Simulation summary

Within HSE06 hybrid DFT, Cr_Ge in diamond-cubic germanium (neutral defect with 2 unpaired electrons) (remark: from a small supercell, whose images affect the defect strongly) is found to have a separation between the chromium atom and each of its 4 nearest germanium atoms of 2.48 Å and a spring constant along the Cr–Ge axis for each of the 4 nearest Ge atoms of 6.2 eV/Å².